Crystal & Symmetry & Case & Functional & Remark & Result & measured \\
\hline
InAl$_{3}$C$_{3}$ & P-6m2 & substitutional Pb on the In site (PbIn), 1 in every 4 substituted & rSCAN & doubtful: it includes the strain energy of another functional's geometry & substitution energy 0.68 eV & - \\
GeSi$_{2}$O$_{6}$ & C2 & neutral vacancy on the O sublattice (VO) (site 3 of 3), 36-atom cell, chemical potentials of the pure elements & MACE-MPA-0 (machine-learned potential) & - & E$_{f}$ 5.94 eV & - \\
CdHgSe2 & P3m1 & (11-20) surface, 8.8 Å film & HSE06 & - & ionization potential (IP) 6.22 eV & - \\
MoSn$_{2}$ & P6$_{2}$22 & - & PBE & doubtful: it includes the strain energy of another functional's geometry & ΔH$_{f}$ 0.21 eV per atom & - \\
cobalt monoboride (0 0 1) surface & Pnma & 3.9 Å thick film & PBE & - & mean density of states in a window of roughly ±0.2 eV centred on E$_{F}$ 1.175 states/eV per atom & - \\
ScAlN$_{2}$ & P3m1 & substitutional Mg on the Sc site (MgSc), 1 in every 9 substituted & PBE & - & maximum site-projected spin moment 0.084 Bohr magnetons & - \\
InAs & - & (110) film, about 13 Å thick, with Sb for the outermost As & PBE0@PBE & - & calculated min. direct gap 1.276 eV & - \\
L12 Pd$_{3}$Fe & - & - & LDA & - & mean density of states in a window of roughly ±0.4 eV centred on E$_{F}$ 1.106 states/eV per atom; spin polarization near E$_{F}$ -45.75 %; maximum site-projected spin moment 3.117 Bohr magnetons & ordered moment = 3.1 μB (ordered, for Fe) \\
Ti$_{4}$InAlC$_{2}$ & P-6m2 & substitutional Zn on the Al site (ZnAl), 1 in every 4 substituted & PBE+rVV10L & doubtful: it includes the strain energy of another functional's geometry & substitution energy 0.72 eV & - \\
ZrAs2 & Pnma & (001) surface, 4.6 Å film & PBE & - & E$_{surf}$ 0.95 J/m² & - \\
zinc-blende ZnS & F-43m & - & HSE06@PBE & - & calculated min. direct gap 3.152 eV & band gap = 3.6 eV (β, 0 K) \\
AlBN2 & R3m & (11-20) surface, 4.3 Å film & PET-OMAD-S (machine-learned potential) & - & E$_{surf}$ 1.69 J/m² & - \\
orthorhombic rhodium germanide (0 0 1) surface & - & 6.5 Å thick film & PBE & - & E$_{surf}$ 1.43 J/m² & - \\
SnC$_{7}$ & P-43m & substitutional Sb on the Sn site (SbSn), 1 in every 4 substituted & PBE & - & calculated maximum gap around the Fermi energy 0.915 eV; calculated highest occupied to lowest unoccupied eigenvalue gap 0.000 eV & - \\
Be$_{3}$La$_{2}$As$_{3}$P & Amm2 & - & AM05 & doubtful: it includes the strain energy of another functional's geometry & ΔH$_{mix}$ relative to Be$_{3}$La$_{2}$P$_{4}$ (P-6m2) and Be$_{3}$La$_{2}$As$_{4}$ (P-6m2) -0.598 meV per atom & - \\
InGaZnO4 & R3m & - & r2SCAN & - & calculated bandgap energy 1.54 eV & InGaZnO4 (R-3m): band gap = 3.5 eV (single crystal) \\
carbon & Fmmm & two-dimensional crystal, 2 monolayers & LDA & doubtful: the reference from which the result counts may be unsound & energy of cleavage 0.14 J/m² & - \\
Ti4CN & I-4m2 & B substituting for N, 1 in 5 & PBEsol & - & substitution energy 3.97 eV & - \\
Pt$_{4}$Bi$_{7}$Sb & R3 & - & r2SCAN & - & ΔH$_{f}$ -0.29 eV per atom & - \\
Sn$_{3}$S$_{5}$Se & Cm & two-dimensional crystal, 2 monolayers & PBE+D3(BJ) & doubtful & E$_{vac}$ − E$_{CBM}$ 5.12 eV & - \\
GeO2 & I41/amd & (001) surface, 13.7 Å film & PET-OMat-S (machine-learned potential) & - & E$_{surf}$ 1.68 J/m² & - \\
In$_{2}$GaAl$_{2}$P$_{5}$ & Cm & neutral vacancy on the P sublattice (VP) (site 1 of 5), 30-atom cell, chemical potentials of the pure elements & r2SCAN & - & E$_{f}$ 2.75 eV & - \\
TaNbWS$_{6}$ & Cm & two-dimensional crystal, 2 monolayers & optB88-vdW & - & mean density of states in a window of roughly ±0.2 eV centred on E$_{F}$ 0.234 states/eV per atom & - \\
Sn$_{2}$GeSi$_{3}$N$_{8}$ & Pm & - & PBE0@PBE & - & calculated maximum gap around the Fermi energy 3.832 eV; calculated highest occupied to lowest unoccupied eigenvalue gap 3.832 eV & - \\